Task: estimate the detailed balance with unit sticking on optB88-vdW//rev-vdW-DF2 result for NH₃ adsorbed on the (131) surface of C54-phase TiSi₂ with mixed Si/Ti termination (lattice parameters a < b < c) (remark: the same calculation in rev-vdW-DF2 missed its lab check on binding energies).
Answer: log10 of the thermal desorption rate constant k_des in s⁻¹ at 200 °C 0.3, log10 of the thermal desorption rate constant k_des in s⁻¹ at 300 °C 2.8 and log10 of the thermal desorption rate constant k_des in s⁻¹ at 400 °C 4.5

Task: estimate the detailed balance with unit sticking on rev-vdW-DF2 result for CH3CH2CH3 adsorbed on Mo(321) (remark: this method missed its lab check on binding energies).
Answer: log10 of the thermal desorption rate constant k_des in s⁻¹ at 200 °C 11.1, log10 of the thermal desorption rate constant k_des in s⁻¹ at 300 °C 11.9 and log10 of the thermal desorption rate constant k_des in s⁻¹ at 400 °C 12.5